Calculated properties

AlAs (F-43m) with 6.25% of the As atoms replaced by O (1.4×10²¹ cm⁻³), non-SOC calculation, ordered array of charge-neutral dopants, undoped r2SCAN cell parameters, dopant point group 3m
functional: TASK on r2SCAN geometries
remark: not checked against measurements
magnetic moment per impurity atom: 1 Bohr magnetons
local magnetic moment of O: 0.05 Bohr magnetons
magnetic moment on the neighbours of O: 0.22 Bohr magnetons

2H-MoSe2 (P63/mmc) with N on 1% of the Se sites (3.2×10²⁰ cm⁻³), bulk layered crystal, periodic array of neutral dopants, at the undoped r2SCAN+rVV10 lattice, no spin-orbit coupling
functional: r2SCAN on r2SCAN+rVV10 geometries
remark: not checked against measurements; its carriers are neither clearly free nor bound
magnetic moment per impurity atom: 0.84 Bohr magnetons
local magnetic moment of N: 0.14 Bohr magnetons
magnetic moment on the neighbours of N: 0.04 Bohr magnetons